Simulation summary

K₂Ca₂SbBi [P4mm, tetragonal] was studied in SevenNet-0 (machine-learned potential), where its average volume per atom equals 40.8 A^3/atom.